First-principles data

formula & system & theory & remark & log10 of the forward rate constant in s⁻¹ (200 °C) & log10 of the forward rate constant in s⁻¹ (300 °C) & log10 of the forward rate constant in s⁻¹ (400 °C) & log10 of the backward rate constant in s⁻¹ (300 °C, per site at unit coverages) \\
\hline
reaction Al(N(CH3)2)(Me-amd)* → Al(Me-amd)* + N(CH3)2* on Al-terminated NiAl(100) & Me-amd: N,N'-dimethylacetamidinate & harmonic transition-state theory on rev-vdW-DF2 & this method missed its lab check on barriers & 4.5 & 6.1 & 7.3 & 3.2 \\